DFT results

ωB97M-V//ωB97X-D3(BJ) gives gaseous Mn(EtCp)(OH) (name: (ethylcyclopentadienyl)(hydroxo)manganese) (remark: spin-contaminated) a Mn 4s AO contribution to the excess-electron MO (optimized anion) of 54 %, a Mn 3d AO contribution to the excess-electron MO (optimized anion) of 21 %, a weight of the relaxed anion's excess-electron orbital outside the span of the occupied free-atom shells of 21 % and a root-mean-square orbital radius r_rms of the excess electron (relaxed anion) of 2.5 Å.